First-principles data

At the r2SCAN+U level, F7Li2V2 (P-1, No. 2) shows a magnetic moment of 0.00 Bohr magnetons per atom.